DFT results

Within PBE0-D3(BJ)//ωB97X-D3(BJ), the gas-phase dissociation Rh(thd)(CO) → Rh(CO) + thd (thd: 2,2,6,6-tetramethyl-3,5-heptanedionato) (remark: not checked against measurements) is found to have a BDE at 0 K of 3.51 eV.
H⁻ formation from gas-phase PdH by electron attachment with loss of atomic Pd was studied in B2GP-PLYP-D3(BJ)//ωB97X-D3(BJ) (remark: not checked against measurements), where its 0 K thermochemical limit for the reaction equals 1.64 eV.